With PBEsol, we obtain for IrNiSi [Amm2] a density of 12.24 g/cm³, a mean distance to the nearest neighbour of 2.323 Å, a lattice constant a of 3.510 Å, a lattice constant b of 10.66 Å, a lattice constant c of 6.069 Å and a mean distance from the Ir site to its first shell of neighbours of 2.582 Å. With PBEsol, we obtain for Sc3BSn [Pm-3m] a density of 4.509 g/cm³, a mean distance to the nearest neighbour of 2.491 Å, a lattice constant a of 4.600 Å and a mean distance from the Sn site to its 12 nearest neighbours of 3.253 Å. In experiments on it, a = 4.571 Å (antiperovskite). Calculations on CrFeCoAg [F-43m] with PBEsol yield a density of 8.649 g/cm³, a mean distance to the nearest neighbour of 2.578 Å, a lattice constant a of 5.953 Å and a mean distance from the Ag site to its 8 nearest neighbours of 2.578 Å. With PBE, we obtain for LuGaAl2O6 [R3] a density of 6.363 g/cm³, a mean distance to the nearest neighbour of 1.937 Å, a lattice constant a of 5.081 Å, a lattice constant c of 13.82 Å and a mean distance from the Lu site to its 6 nearest neighbours of 2.244 Å. With PBEsol, we obtain for CaPbZrTiO6 [Amm2] a density of 6.199 g/cm³, a mean distance to the nearest neighbour of 2.035 Å, a lattice constant a of 7.935 Å, a lattice constant b of 7.973 Å and a lattice constant c of 8.169 Å. Calculations on Co3NiAl4 [R3] with PBE yield a density of 5.849 g/cm³, a mean distance to the nearest neighbour of 2.394 Å, a lattice constant a of 6.516 Å, a lattice constant c of 7.956 Å and a mean distance from the Al site to its 13 nearest neighbours of 2.643 Å. Calculations on CuIn4 [Ccce] with PBE yield a density of 7.173 g/cm³, a mean distance to the nearest neighbour of 2.781 Å, a lattice constant a of 6.282 Å, a lattice constant b of 12.14 Å, a lattice constant c of 6.349 Å and a mean distance from the Cu site to its 8 nearest neighbours of 2.783 Å. With PBEsol, we obtain for CuGa5S8 [P-42m] a density of 3.889 g/cm³, a lattice constant a of 5.193 Å and a lattice constant c of 10.59 Å.